Calculated properties

Formula & Symmetry & System & Method & F–Si bond length at the defect [angstrom] \\
\hline
4H-SiC & P63mc & F on C's site next to Sc on Si's site, 4H polytype, charge 0, C1 but nearly Cs symmetry & RPBE at r2SCAN's lattice & 1.659 \\